Simulation summary

According to HSE, H interstitial migration in zirconium silicate (zircon-type, charge state -1) (remark: this method missed its lab check) has a barrier to long-range migration in 3D of 0.41 eV.

At the r²SCAN level, the (100) face of AuNi₄Tb in F4̄3m (top layer Au, then 2 Ni) shows a work function φ of 4.89 eV.

According to r2SCAN on a learned potential's paths, vacancy-mediated Zn self-diffusion in zinc gallate in Imma (ion charge: 2, path: the easiest that leads in all three directions) has an E_m (3D) of 3.96 eV.

At the r²SCAN level, the C(Ga)-Li(Ga) complex in gallium nitride shows a pair binding energy (C(Ga)⁺ + Li(Ga)⁰ → (C(Ga)-Li(Ga))⁺, energy released on pairing) of 1.33 eV, a pair binding energy (C(Ga)⁺ + Li(Ga)⁻ → (C(Ga)-Li(Ga))⁰, energy released on pairing) of 1.62 eV and a pair binding energy (C(Ga)⁺ + Li(Ga)²⁻ → (C(Ga)-Li(Ga))⁻, energy released on pairing) of 1.49 eV.

According to r²SCAN, the (100) face of Ba₂Sn in Pnma (top layer Ba, then Ba and 2 Sn) has a surface energy σ of 0.49 J m-2.

At the r²SCAN level, the (001) face of Ag₄Ba₂In₃Sn in P4̄m2 (top layer In, then 2 Ag) shows a work function φ of 3.97 eV.

At the r2SCAN with HSE06 band edges level, Oᵢ in O₅Sn₂Zn in Cmcm (at the defect's most favorable μ limit) shows a charge-state +2 formation energy (E_F at the VB maximum) of 1.30 eV, a charge-state +1 formation energy (E_F at the VB maximum) of 1.74 eV, a charge-state 0 formation energy (E_F at the VB maximum) of 2.57 eV, a charge-state -1 formation energy (E_F at the VB maximum) of 4.89 eV and a charge-state -2 formation energy (E_F at the VB maximum) of 6.25 eV.

According to r²SCAN, the (100) surface of La2Ti2O7 in Cmc21 (ending in La2Ti2O7 over La2Ti2O7, from the bulk band edges) has an E_vac − E_CBM of 2.21 eV.

According to r2SCAN+rVV10, the (001) face of ordered Mg₀.₅Cd₀.₅SnP₂ in I4̄ (top layer half a plane of P, then CdSn, from the bulk band edges) has an ionization potential of 5.58 eV.

According to HSE, the (711̄) face of Al₄O₈Ti in C2/m (top layer Al4O8Ti, then Al4O8Ti, from the bulk band edges) has an ionization potential of 8.76 eV.

According to r²SCAN, the Be(Ga)-F(O) complex in monoclinic gallium oxide has a (+/0) charge transition level above the VBM of -0.19 eV.

According to r²SCAN, the (100) face of sodium indium tungstate in P2/c (top layer half a plane of Na, then O) has a surface energy σ of 0.59 J m-2.